Calculated properties

r²SCAN0 predicts that La4Zn3O9 (space group Pnma) has a calculated least direct gap of 4.47 eV, a density of 6.78 g/cm³ and an energy above competing phases of 54 meV/atom. r²SCAN predicts that Ti3C2N (space group #164) has a shear modulus of 212 GPa and a Young's modulus of 507 GPa. the Boltzmann equation for a metal (r²SCAN, scaled by Ziman's formula, with PBEsol's spin-orbit correction) gives the scandium tantalum nitride Sc4TaN5 (space group #71) a phonon-limited resistivity at 77 K by Ziman's formula in r2SCAN, with any correction for spin-orbit coupling of 7.74 μΩ cm. rev-vdW-DF2 gives TeSe4 (space group #9) a volume of 30.9 Å³ per atom. DD-r²SCANH with spin-orbit coupling predicts that the strontium tin sulfide SrSn3S4 (space group #166) has a calculated band gap of 0.55 eV. r²SCAN gives the scandium zirconium oxide Sc2Zr5O13 (space group #146) a lattice thermal conductivity in its best direction at 300 K by the Boltzmann equation in r2SCAN of 2.10 W/(m K). r²SCAN gives the (112) surface plane of SrPd2Zn2 intermetallic (space group #139) a work function of 3.60 eV. MPB, on r²SCAN with the gap of HSE06 gives LaZrTa3O11 (space group C2) a shortest wavelength at which a waveguide's dispersion is anomalous of 603 nm. r²SCAN predicts that the (11-2) surface plane of SrLaMgTaO6 (space group #4) has a surface energy of 1.48 J/m². r²SCAN+U predicts that CeFe3(BO3)4 (space group #155) has an energy of formation of -2.50 eV per atom. r²SCANh gives Sr2Zn3(PO4)2(TeO3)2 (space group #14) a calculated band gap of 5.26 eV. r²SCAN+U predicts that BiNiO4 (space group I41md) has a density of 7.82 g/cm³ and an energy above competing phases of 97 meV/atom.